Compound & Space group & System & Functional & Remark & Result \\
\hline
Ni2PtCo3(001) slab & I41/amd, tetragonal & 15.8 Å thick film & EAM (force field) & - & surface energy 2.04 J/m² \\
AlAg3(100) slab & C2/m, monoclinic & 10.0 Å thick film & PBEsol+D3(BJ) & - & work function 4.37 eV \\
Ga6Te3SeS2 & Cm, monoclinic & - & r²SCAN+D3(BJ) & - & mean spacing of the layers 7.477 Å \\
LiGeBiTe3(11-20) slab & P3m1, trigonal & 6.4 Å thick film & HSE & - & electron affinity 4.05 eV \\
β-MnNi & - & Pb incorporated on the Ni sublattice, 1 out of 16 & r²SCAN+rVV10 & doubtful & net spin moment of the cell 75.85 μB \\
GeSbTe3 & Cm, monoclinic & - & rev-vdW-DF2 & - & density of states within about 0.4 eV of the Fermi level 0.531 states/eV per atom \\
AlSc4Mg3 & P4/mmm, tetragonal & - & GGA-PBEsol & - & bulk modulus 58 GPa \\
SnPo(110) slab & F-43m, cubic & 12.7 Å thick film & HSE12 & - & theoretical band gap 0.65 eV \\
BeZn3O4 & Pmn21 & Ga substituting for Zn (site 2 of 2), 1 in 12 & r²SCAN & - & lattice constant a 6.198 Å; lattice constant b 5.350 Å; lattice constant c 5.029 Å; mean distance from the doped site to its 4 nearest neighbours 1.880 Å; change in volume per atom 0.932 % \\
Co8Ta & I4/mmm, tetragonal & - & r²SCAN & - & net magnetic moment 1.32 μB per atom \\
Zn2CoFeHf8 & I4/mmm, tetragonal & - & HSE & - & volume 19.1 Å³ per atom \\
TiWCr2N2 & P4mm & (110) surface, 6.2 Å film & PET-OMat-S (machine-learned potential) & - & surface energy 1.67 J/m² \\
CoPtF6 & R-3 & (10-10) surface, 5.8 Å film & HISS & doubtful & ionization potential 9.55 eV \\
ZnNi12Sb3 & P4/mmm, tetragonal & Ag incorporated on the Ni sublattice (site 3 of 5), x_Ag = 4.17% & AM05 & - & density of states within about 0.4 eV of the Fermi level 0.792 states/eV per atom \\
In5ZnRh2 & P42/m, tetragonal & - & GGA-PBEsol & - & lowest optical phonon at the zone centre (negative if imaginary) 42.26 cm⁻¹ \\
RuTiSr2O6 & Fm-3m, cubic & - & GGA-PBEsol & - & spin polarisation near the Fermi level -27.23 %; shear modulus (Hill average) 100.6 GPa; Young's modulus (Hill average) 256.6 GPa; elastic constant C11 352.1 GPa; elastic constant C12 108.6 GPa; elastic constant C44 88.59 GPa \\
ordered MgAs0.75P1.25 & P1, triclinic & - & r²SCAN & - & transverse speed of sound in a polycrystal 2.911 km/s; elastic Debye temperature 334.4 K \\
Ga2Au2Y & I4/mmm, tetragonal & Al incorporated on the Ga sublattice, 1 out of 10 & GGA-PBEsol & - & substitution energy -0.29 eV \\
AlCoTa4(101) slab & P4/mcc, tetragonal & 7.8 Å thick film & LDA & - & work function 4.52 eV \\
Pt5MgAs & P4/mmm, tetragonal & Sb incorporated on the As sublattice, 1 out of 4 & GGA-PBEsol & - & density of states within about 0.4 eV of the Fermi level 0.446 states/eV per atom \\
Rb2MgHF3 & - & (100) film, about 10 Å thick ({100} on the underlying tetragonal axes), with Tl for the outermost Rb & GGA-PBEsol & - & height between the outermost atoms 8.119 Å; distance from a replaced site to the nearest atom of the rest of the film 2.821 Å \\
WTl3O3F3 & R3, rhombohedral & - & GGA-PBEsol & - & onset of strong absorption (10 per μm) 3.521 eV; reflectance at 589 nm 16.18 %; refractive index at 589 nm 2.346; extinction coefficient at 589 nm 0.000; refractive index at 193 nm 1.859; extinction coefficient at 193 nm 1.344 \\
D024 Pt3Ti & P63/mmc, hexagonal & - & PBEsol+DMFT & - & largest lasting moment of a d shell in the paramagnet 0.076 μB; largest instantaneous moment of a d shell 1.556 μB \\
RuGdSr2O6 & P21/c, monoclinic & neutral Sr-on-Gd antisite, calculated in a cell of 40 atoms & HSE & not the ground state & theoretical widest gap near the Fermi level 0.732 eV; theoretical gap between filled and empty levels 0.366 eV; net spin moment of the cell 32 μB; largest spin moment on one atom 6.914 μB \\
NbTi2C(100) slab & C2/m, monoclinic & 9.9 Å thick film & r²SCAN & - & work function 3.98 eV \\
palladium ditelluride & P-3m1, trigonal & P incorporated on the Te sublattice, 1 out of 18 & GGA-PBEsol & - & density of states within about 0.4 eV of the Fermi level 0.421 states/eV per atom \\
Pd2Mg4Ca & P42/mnm, tetragonal & Sn incorporated on the Mg sublattice, 1 out of 16 & optB88-vdW & doubtful: it includes the strain energy of another functional's geometry & substitution energy -0.10 eV \\
In2Au2Ca & - & film with its surfaces parallel to the (100) planes, slab thickness of about 9 Å, indexed in the ordered cell, In atoms nearest the surface replaced with Si & GGA-PBEsol & - & mean distance to the nearest neighbour 2.647 Å; height between the outermost atoms 6.405 Å; distance from a replaced site to the nearest atom of the rest of the film 2.459 Å \\
Mn6Co5Ge & Cmmm & - & GGA-PBEsol & - & formation energy -0.02 eV per atom \\
In3Ni2Sb & Fmm2, orthorhombic & - & optPBE-vdW & - & density of states within about 0.4 eV of the Fermi level 0.483 states/eV per atom \\
FeKAs(100) slab & P4/nmm, tetragonal & 7.7 Å thick film & GGA-PBEsol & - & work function 2.60 eV \\
rubidium hexaiodopalladate(IV) & I4/m, tetragonal & - & mTASK & doubtful & hole mass (harmonic mean over directions) 1.670 m_e \\